Computed values

CrNbO4 in Pbcn / r2SCAN+U / crystal density: 5.46 g/cm³ / ΔE vs. competing phases: -15 meV per atom
CsRb5BaSi8O20 in Pm / r2SCAN / cell volume per atom: 17.4 A^3/atom
HfSnS3 in P2_1/c / r2SCAN+rVV10 / crystal density: 5.73 g/cm³ / ΔE vs. competing phases: 38 meV per atom / cohesive energy of the solid: 5.14 eV per atom; vs lab value: HfSnS3 (orthorhombic, Pnma): density = 5.578 g/cm³ (calculated from X-ray cell)
NaNbTe2 in P6_3/mmc / r2SCAN / net magnetic moment μ: 0.00 μB/atom
Nb2IrAl3 in P6_3/mmc, (21-30) surface plane / PBEsol / surface energy σ: 2.20 J/m^2
Rh5Ir3O12 in R3 / r2SCAN / G: 107 GPa / Young's modulus of elasticity: 282 GPa
Ni4VO5 in I4/m / r2SCAN+U / K_0: 206 GPa
CaCu4As2 in R-3m / r2SCAN / net magnetic moment μ: 0.00 μB/atom